{"compound": "ZrAsPS6", "space_group": "Pm, no. 6", "method": "DFT-PBEsol", "remark": "doubtful: it includes the strain energy of another functional's geometry", "energy of mixing from ZrP2S6 and ZrAs2S6 in the P42/m structure [meV/atom]": 3.048}